DFT results

* Cr2B (Fddd), (011) surface, no spin: r2SCAN work function φ 4.27 eV; vs observed: Cr2B (Fddd): work function 2.46 eV (extrapolated to 0 K from linear high-temperature dependence)
* CaPd2Cu (I4/mmm), (107) surface: r2SCAN work function φ 3.37 eV
* Cu2Au6Ga (P42/mnm), (101) surface: r2SCAN work function φ 4.73 eV
* Pr4Sb3Se (P2/c, no. 13), (10-1) facet: r2SCAN work function φ 3.44 eV
* Hf3HgN (Cmcm, no. 63), (011) facet: r2SCAN work function φ 3.75 eV
* RbCo2Al9 (P6/mmm, no. 191), (20-21) facet, spin-paired calculation: r2SCAN work function φ 3.80 eV
* Nb3Pd (Cmmm, no. 65), (112) facet: r2SCAN work function φ 4.47 eV
* CaLaPd4Si4 (P4/mmm, no. 123), (112) facet: r2SCAN work function φ 3.97 eV
* Co3Ga (P6_3/mmc, no. 194), (21-30) facet: r2SCAN work function φ 4.59 eV
* Y2BeC2 (I4/mmm, no. 139), (103) facet: r2SCAN+rVV10 work function φ 3.67 eV
* MnNi3Ge2 (P6_3/mmc, no. 194), (10-14) facet: r2SCAN work function φ 4.61 eV
* CuRhTe4 (P21/c), (20-1) surface: r2SCAN work function φ 4.97 eV
* Zr5Si3B (P6_3/mcm, no. 193), (21-30) facet: r2SCAN work function φ 4.26 eV
* molybdenum borocarbide (Cmcm, no. 63), (111) facet: r2SCAN work function φ 4.48 eV
* α-Ti (P63/mmc), (10-13) surface: r2SCAN work function φ 3.51 eV; vs observed: Ti (hcp, P63/mmc): work function 4.33 eV
* LaPd2In (P6_3/mmc, no. 194), (10-13) facet: r2SCAN work function φ 3.30 eV
* Mo3Zn2N (P4132), (211) surface: r2SCAN+rVV10 work function φ 4.16 eV
* Nb4N5 (I4/m, no. 87), (130) facet: r2SCAN work function φ 3.33 eV
* MgPtCd (P6_3/mmc, no. 194), (0001) facet: r2SCAN work function φ 3.95 eV
* ZrNi2Rh (Cmcm, no. 63), (100) facet: r2SCAN work function φ 4.06 eV
* uranium tetraaluminide (Imma, no. 74), (001) facet: r2SCAN work function φ 4.16 eV
* LaYO2 (R-3m), (02-21) surface: r2SCAN work function φ 2.50 eV
* Zr4SiC2 (Cmcm, no. 63), (023) facet: r2SCAN work function φ 3.52 eV
* Cr2GaN (P63/mmc), (10-12) surface: r2SCAN work function φ 4.05 eV